Simulation summary

compound	space group	case	method	remark	result	experiment
OsN3O3Br	P63mc	-	HSE06+D3	-	mass per unit volume 3.789 g/cm³; average nearest-neighbor distance ⟨dNN⟩ 1.407 Å; unit-cell parameter a 7.574 Å; unit-cell parameter c 6.355 Å; mean distance d_avg of the 3 nearest atoms from the Os site 1.795 Å	-
Mn16GaGe	C2/m	-	DFT-r2SCAN	-	mass per unit volume 8.685 g/cm³; average nearest-neighbor distance ⟨dNN⟩ 2.349 Å; unit-cell parameter a 8.239 Å; b 7.453 Å; unit-cell parameter c 7.032 Å; conventional unit cell angle β 115.2 °	-
C3H3N7S3	P-1	-	r2SCAN+D3(BJ)	-	mass per unit volume 1.790 g/cm³; average nearest-neighbor distance ⟨dNN⟩ 1.298 Å; unit-cell parameter a 5.113 Å; b 9.353 Å; unit-cell parameter c 10.05 Å; avg. 1NN shell distance (S site) 1.705 Å	-
Ba2SrZr3O9	Cmm2	-	DFT-PBEsol	-	mass per unit volume 5.968 g/cm³; average nearest-neighbor distance ⟨dNN⟩ 2.243 Å; unit-cell parameter a 5.895 Å; b 17.67 Å; unit-cell parameter c 4.167 Å; mean distance d_avg of the 6 nearest atoms from the Zr site 2.084 Å	-
Sr2SiPtO6	I4/m	-	DFT-HSE06	-	mass per unit volume 7.455 g/cm³; average nearest-neighbor distance ⟨dNN⟩ 1.971 Å; unit-cell parameter a 5.318 Å; unit-cell parameter c 7.787 Å; mean distance d_avg of the 6 nearest atoms from the Si site 1.811 Å	-
Ba7Bi3N2	I4/mmm	-	DFT-r2SCAN	-	mass per unit volume 6.161 g/cm³; average nearest-neighbor distance ⟨dNN⟩ 3.020 Å; unit-cell parameter a 5.422 Å; unit-cell parameter c 29.64 Å; mean distance d_avg of the 5 nearest atoms from the N site 2.735 Å	-
MgCoCu2B	P4/mmm	-	DFT-r2SCAN	-	mass per unit volume 6.213 g/cm³; average nearest-neighbor distance ⟨dNN⟩ 2.097 Å; unit-cell parameter a 3.940 Å; unit-cell parameter c 3.807 Å; mean distance d_avg of the 2 nearest atoms from the Cu site 1.970 Å	-
Sc4SnSe3	Cmmm	-	DFT-r2SCAN	-	mass per unit volume 5.120 g/cm³; average nearest-neighbor distance ⟨dNN⟩ 2.773 Å; unit-cell parameter a 7.924 Å; b 11.17 Å; unit-cell parameter c 3.923 Å; mean distance d_avg of the 6 nearest atoms from the Sn site 2.823 Å	-
TiFeO3	R-3c	-	DFT-PBEsol	not the ground state	mass per unit volume 4.894 g/cm³; average nearest-neighbor distance ⟨dNN⟩ 1.879 Å; unit-cell parameter a 5.367 Å; unit-cell parameter c 12.38 Å; mean distance d_avg of the 9 nearest atoms from the Ti site 2.423 Å	TiFeO3 (ilmenite, R-3): density 4.788 g/cm³ (298 K, X-ray diffraction)
Sc5Sb4S	I4/m	-	DFT-r2SCAN	-	mass per unit volume 5.169 g/cm³; average nearest-neighbor distance ⟨dNN⟩ 2.802 Å; unit-cell parameter a 9.081 Å; unit-cell parameter c 5.796 Å; mean distance d_avg of the 6 nearest atoms from the S site 2.785 Å	-
Ga2BiSb	Pmm2	-	DFT-r2SCAN	-	mass per unit volume 6.417 g/cm³; average nearest-neighbor distance ⟨dNN⟩ 2.693 Å; unit-cell parameter a 4.419 Å; b 4.419 Å; unit-cell parameter c 24.92 Å	-
YbCl2	Pnnm	-	DFT-HSE06	-	mass per unit volume 4.899 g/cm³; average nearest-neighbor distance ⟨dNN⟩ 2.715 Å; unit-cell parameter a 6.262 Å; b 6.416 Å; unit-cell parameter c 4.116 Å; mean distance d_avg of the 3 nearest atoms from the Cl site 2.718 Å	YbCl2 (Pbca): density 5.27 g/cm³
La2CoPtGa4Al8	I4/mmm	-	DFT-r2SCAN	-	mass per unit volume 5.793 g/cm³; average nearest-neighbor distance ⟨dNN⟩ 2.538 Å; unit-cell parameter a 5.996 Å; unit-cell parameter c 16.37 Å; mean distance d_avg of the 8 nearest atoms from the Co site 2.428 Å	-
Mg2Pt9Ru	P4/mmm	-	DFT-r2SCAN	-	mass per unit volume 17.51 g/cm³; average nearest-neighbor distance ⟨dNN⟩ 2.753 Å; unit-cell parameter a 3.914 Å; unit-cell parameter c 11.79 Å; mean distance d_avg of the 12 nearest atoms from the Ru site 2.754 Å	-
CoAgSn6	R-3	-	DFT-r2SCAN	-	mass per unit volume 7.519 g/cm³; average nearest-neighbor distance ⟨dNN⟩ 2.539 Å; unit-cell parameter a 6.418 Å; unit-cell parameter c 16.33 Å; mean distance d_avg of the 6 nearest atoms from the Co site 2.487 Å	-
spinel ZnGa2O4	Fd-3m	+1% isotropic strain within the (001) plane	DFT-HSE06	-	mass per unit volume 6.079 g/cm³; average nearest-neighbor distance ⟨dNN⟩ 1.984 Å; minimum first-shell coordination distance d_min of Zn 1.989 Å; maximum first-shell Zn–neighbour separation r_max 1.989 Å; ε⊥ (normal to the (001) plane) -1.130 %	unstrained ZnGa2O4 (spinel, Fd-3m): density 6.17 g/cm³ (single crystal)